DFT results

Crystal	Symmetry	Method	Result
cubic intermetallic ZrNiCuIn	F-43m	DFT-r2SCAN	permittivity at 633 nm (ε1) 2.2; permittivity at 633 nm (ε2) 13
monoclinic intermetallic Ti4Rh2In5	P2/m	DFT-r2SCAN	mean Bader charge (Ti) 1.26 e; mean Bader charge (Rh) -1.48 e; mean Bader charge (In) -0.42 e